First-principles data

| Crystal | Symmetry | Case | Method | ρ_ph(77 K) from Ziman's formula (r2SCAN, with any SOC correction) [μΩ cm] |
|---|---|---|---|---|
| Pt3TeSe2 | P-3m1, no. 164 | spin-orbit: if heavy | the Boltzmann equation for a metal (r²SCAN, scaled by Ziman's formula, with PBEsol's spin-orbit correction) | 4.23 |
| Sc2TaB6 | P6/mmm, no. 191 | spin-orbit: if heavy | the Boltzmann equation for a metal (r²SCAN, scaled by Ziman's formula, with PBEsol's spin-orbit correction) | 0.55 |
| Hf3AlN | Cmcm, no. 63 | - | the Boltzmann equation for a metal (r²SCAN, scaled by Ziman's formula, with PBEsol's spin-orbit correction) | 4.78 |
| YSn2 | Cmcm, no. 63 | spin-orbit: if heavy | the Boltzmann equation for a metal (r²SCAN, scaled by Ziman's formula, with PBEsol's spin-orbit correction) | 4.41 |